| compound | space group | system | method | remark | result |
|---|---|---|---|---|---|
| W4S7Se | P3m1 | As substituting for S (site 7 of 7), 1 in 21 | vdW-DF-cx | doubtful: it includes the strain energy of another functional's geometry | energy of substitution 2.5 eV |
| ordered Cd0.5Zn0.5Se0.5Te0.5 | R3m | - | WC | - | theoretical band gap 0.7 eV |
| ZnBi | Pbca | Pb_{Bi}, 6.25% Pb | DFT-r2SCAN | doubtful | average DOS within approximately ±0.4 eV of the Fermi level 0.138 states/eV per atom |
| ordered In0.5Ga0.5Te | - | nanosheet | DFT-r2SCAN | - | average nearest-neighbor distance ⟨d_NN⟩ 2.644 Å; out-of-plane distance between the outermost atoms 5.263 Å; unit-cell parameter a 7.285 Å; average nearest-neighbor distance around Ga (CN = 4) 2.661 Å; average nearest-neighbor distance around In (CN = 4) 2.798 Å |
| skutterudite LaOs4As12 | - | neutral Os_{As}, 34-atom cell, from the pure elements | optB88-vdW | doubtful: it includes the strain energy of another functional's geometry | formation enthalpy 2.3 eV |
| rock-salt HfC | Fm-3m | (110) surface, 6.5 Å film | DFT-PBE | doubtful | D(E_F) 0.262 states/eV per atom |
| ordered WSe1.5Te0.5 | P3m1 | - | rev-vdW-DF2 | - | theoretical widest gap in the density of states around E_F 0.826 eV; theoretical energy gap between occupied and unoccupied states 0.826 eV |
| LuS | P63/mmc | (10-10) surface, 9.4 Å film | DFT-r2SCAN | - | D(E_F) 0.585 states/eV per atom |
| nickeline (NiAs) | P63/mmc | (11-20) surface, 5.5 Å film | DFT-PBEsol | - | work function Φ 4.9 eV |
| gray As | R-3m | nanosheet, 2 layers | DFT (LDA) | - | electron affinity 4.1 eV |
| ordered YSc2Al0.5Ga0.5N4 | Cmmm | - | PET-OMAD-S (machine-learned potential) | doubtful: the cell and its end members may not have kept one structure | excess enthalpy over a mechanical mixture of I4/mmm YSc2AlN4 and I4/mmm YSc2GaN4 -1.839 meV/atom |
| AgCu2Sn | P21/m | (010) surface, 4.5 Å film | revPBE | - | specific surface energy 0.8 J/m² |